compound  space group  system  functional  remark  result
SnTi2  -  (10-10) slab, about 8 Å thick, with Si for the outermost Sn  WC  -  density of states N(E) averaged over approximately EF ± 0.2 eV 1.300 states/eV per atom; spin polarization P close to the Fermi level 0.27 %; largest single-site spin moment (m_max) 0.397 μ_B
Fe4MnV5  P4/mmm  (110) facet, 8.0 Å film  DFT-r2SCAN  doubtful  density of states N(E) averaged over approximately EF ± 0.2 eV 0.806 states/eV per atom; spin polarization P close to the Fermi level -18.45 %; largest single-site spin moment (m_max) 3.500 μ_B
MgPt2Al  P4/mmm  (110) surface, 6.1 Å film  r²SCAN+SOC  -  density of states N(E) averaged over approximately EF ± 0.2 eV 0.436 states/eV per atom
AsYZr  I4/mmm  (100) facet, 4.0 Å film  r²SCAN+D3(BJ)  -  density of states N(E) averaged over approximately EF ± 0.2 eV 1.343 states/eV per atom
ZrWMoN2  Cc  (010) surface, 7.8 Å film  DFT-HSE06  -  density of states N(E) averaged over approximately EF ± 0.2 eV 0.334 states/eV per atom
Cd5HgO6  C2/m  (010) facet, 5.0 Å film  DFT-r2SCAN  -  density of states N(E) averaged over approximately EF ± 0.2 eV 0.283 states/eV per atom
SbSc2Te  R3m  (11-20) facet, 6.0 Å film  DFT-PBEsol  -  density of states N(E) averaged over approximately EF ± 0.2 eV 0.672 states/eV per atom
AuPdPtTi  I-4m2  (100) facet, 5.9 Å film  DFT-r2SCAN  -  density of states N(E) averaged over approximately EF ± 0.2 eV 0.810 states/eV per atom
S2Se2TaW  Cm  two-dimensional crystal, 2 layers  optB88-vdW  -  density of states N(E) averaged over approximately EF ± 0.2 eV 0.485 states/eV per atom
LaPt2SnP  P4/nmm  (110) surface, 4.5 Å film  DFT-r2SCAN  doubtful  density of states N(E) averaged over approximately EF ± 0.2 eV 0.610 states/eV per atom
Pd2Ta  I4/mmm  (001) facet, 4.2 Å film  DFT-PBEsol  -  density of states N(E) averaged over approximately EF ± 0.2 eV 1.373 states/eV per atom
SrMgPd4Sn2  R-3m  (11-20) surface, 4.5 Å film  DFT-HSE06  doubtful  density of states N(E) averaged over approximately EF ± 0.2 eV 0.368 states/eV per atom